First-principles data

Calculations on LaAgAl₆ (No. 123) with HSE06 yield a calculated band gap E_g of 0.0 eV.
Calculations on LiZrPdIn (No. 216) with TASK yield a calculated min. direct gap of 1.453 eV.
With TM, we obtain for BaAl₂Si₂ (No. 139) a calculated band gap E_g of 0.0 eV.
Calculations on NaLi₂Sb (No. 160) with PBEsol (remark: doubtful) yield a harmonic mean of the directional hole effective masses of 0.268 m0.